Q: What does G0W0 from r2SCAN, before the exciton give for MgAl10O16 (space group P2/m)?
A: The calculated G0W0 band gap without excitonic effects is 7.56 eV.

Q: What does G0W0 from r2SCAN, before the exciton give for K<sub>4</sub>Hf<sub>5</sub>O<sub>12</sub> (space group P-3m1)?
A: The calculated G0W0 band gap without excitonic effects is 5.39 eV.

Q: What does G0W0 from r2SCAN, before the exciton give for Na<sub>8</sub>Al<sub>6</sub>Si<sub>6</sub>O<sub>25</sub> (space group P23)?
A: The calculated G0W0 band gap without excitonic effects is 3.92 eV.

Task: estimate the G0W0 from r2SCAN, before the exciton result for Sc<sub>2</sub>TiO<sub>5</sub> (space group Cmc2<sub>1</sub>).
Answer: calculated G0W0 band gap without excitonic effects 5.52 eV

Task: estimate the G0W0 from r2SCAN, before the exciton result for InTeS (space group P2<sub>1</sub>/c).
Answer: calculated G0W0 band gap without excitonic effects 1.57 eV

Task: estimate the G0W0 from r2SCAN, before the exciton result for SrZn<sub>2</sub>N<sub>2</sub> (space group P-3m1).
Answer: calculated G0W0 band gap without excitonic effects 1.65 eV

Q: What does G0W0 from r2SCAN, before the exciton give for γ-dicalcium germanate?
A: The calculated G0W0 band gap without excitonic effects is 6.49 eV.

Task: estimate the G0W0 from r2SCAN, before the exciton result for zinc-blende cadmium(II) selenide.
Answer: calculated G0W0 band gap without excitonic effects 1.73 eV

Task: estimate the G0W0 from r2SCAN, before the exciton result for BaSn<sub>3</sub>S<sub>4</sub> (space group P2<sub>1</sub>/m).
Answer: calculated G0W0 band gap without excitonic effects 1.76 eV

Q: What does G0W0 from r2SCAN, before the exciton give for Zn<sub>3</sub>BeS<sub>4</sub> (space group R3m)?
A: The calculated G0W0 band gap without excitonic effects is 4.10 eV.

Task: estimate the G0W0 from r2SCAN, before the exciton result for Al<sub>4</sub>GeO<sub>8</sub> (space group C2/m).
Answer: calculated G0W0 band gap without excitonic effects 7.28 eV

Task: estimate the G0W0 from r2SCAN, before the exciton result for HfSiO4 (space group I41/amd).
Answer: calculated G0W0 band gap without excitonic effects 8.22 eV